crystal, symmetry, theory, mean electron effective mass [m_e]
CaNbAsSe, "P63mc, No. 186", DFT (r2SCAN), 0.92